Simulation summary

RPBE on r2SCAN geometries run on Ti₅Si₃ (P6₃/mcm), point defect Nb_Si, chemical-potential range limited by precipitation of the pure elements or by vacancies forming spontaneously, without other compounds as competing phases (remark: not checked against measurements) finished: Nb impurity formation energy in the Ti-rich limit, referenced to bulk Nb = 1.38 eV, Nb impurity formation energy in the Si-rich limit, referenced to bulk Nb = 3.38 eV